DFT-PBEsol predicts that a (100)-oriented surface of monoclinic CoVS$_{3}$ (cobalt vanadium sulfide) (space group P2$_{1}$/m, No. 11) (17.5 Å thick) has a surface energy of 0.93 J/m2.
r2SCAN+D3(BJ)-ATM gives BaMgGe (space group P213) a formation energy of -0.57 eV/atom.
DFT-HSE06 predicts that a neutral bromine monovacancy in trigonal TlGeSbBr$_{6}$ (space group P312, No. 149) (supercell size: 27 atoms) (remark: doubtful) has a calculated widest gap near the Fermi level of 1.338 eV.
SevenNet-l3i5 (machine-learned potential) gives a (100)-oriented surface of tetragonal intermetallic FeGaAl (space group I4mm, No. 107) (12.1 Å thick) a surface energy of 1.69 J/m2.
DFT-PBEsol predicts that a (11-20)-oriented surface of trigonal RhNi$_{2}$Te$_{6}$ (rhodium nickel telluride) (space group P-31m, No. 162) (13.4 Å thick) has a surface energy of 0.71 J/m2.
HSE03 predicts that a slab model of the (110) surface of MnBiO$_{4}$ (manganese bismuth oxide) (thickness t ≈ 8 Å (ordered-cell indices), S substitution at the outermost O sites) (remark: doubtful: this k-mesh is coarse for a metal) has a work function of 6.20 eV.
PET-OMAD-S (machine-learned potential) predicts that tetragonal Ti$_{4}$Sc$_{4}$Si$_{3}$Ge (space group I4mm, No. 107) has a transverse speed of sound in a polycrystal of 3.658 km/s and an elastic Debye temperature of 464.5 K.
DFT-HSE06 predicts that a gallium-on-silicon substitution (site 1 of 4) in triclinic Sn$_{4}$Si$_{4}$C$_{3}$Ge$_{5}$ (space group P1, No. 1) (substituted fraction x = 1/8) has a substitution energy of -0.41 eV.